Calculated properties

formula, symmetry, theory, result
Mo₅Sn intermetallic, "P2/m, No. 10", PET-MAD-S 1.6 (machine-learned potential), ω_max(Γ) of the simulation cell 261.6 cm^-1
ScHfAu₄ intermetallic, "P4/mmm, No. 123", PET-MAD-S 1.6 (machine-learned potential), bulk elastic modulus 131 GPa
Sc₄TiC₄ (scandium titanium carbide), "I4/m, No. 87", PBEsol, D(E) averaged from about 0.2 eV below to about 0.2 eV above E_F 0.648 states/eV per atom; isotropic shear modulus μ (Hill approximation) 77.88 GPa; Young's modulus E in the Hill approximation 195.7 GPa; C11 232.7 GPa; C12 79.67 GPa; C13 71.65 GPa
Sn₂Si₃ (tin silicide), "Imm2, No. 44", r²SCAN+rVV10, volume per atom 25.3 Å³/atom